First-principles data

r²SCAN+rVV10 gives Ba₂P₇Br [P2₁/m] a minimum over directions of the lattice thermal conductivity κ_l at room temperature from r2SCAN Boltzmann transport of 1.10 W/(m K), a proportion of κ_lat due to interband phonon tunnelling at room temperature (r2SCAN with vdW interactions) of 8 %, a mean fractional phonon linewidth ⟨Γ/ω⟩ at room temperature from vdW-corrected r²SCAN of 1.8 %, a κ_L,max/κ_L,min at room temperature (r2SCAN, BTE) of 1.19, a MFP below which phonons contribute 50% of κ_lat at room temperature (r²SCAN, BTE) of 17.8 nm and a direction-averaged phonon thermal conductivity of the isotopically pure crystal at room temperature from the Boltzmann transport equation with r2SCAN of 1.18 W/(m K).
DFT-PBEsol predicts that L10 TiGa has a formation energy per atom of -0.52 eV atom⁻¹.